{"compound": "BaTe3", "space_group": "P-42_1m", "method": "vdW-DF2", "single-crystal elastic constant C33 [GPa]": 46.27, "single-crystal elastic constant C44 [GPa]": 14.25, "Poisson's ratio (Voigt–Reuss–Hill average)": 0.284, "longitudinal acoustic velocity (polycrystalline average) [km/s]": 2.908, "transverse sound velocity vt of the polycrystalline aggregate [km/s]": 1.597, "elastic Debye temperature θD [K]": 154.2}
{"compound": "In4GaAl2P7", "space_group": "R3m", "system": "at 0.5 GPa", "method": "PBEsol", "ΔV/V [%]": -0.663}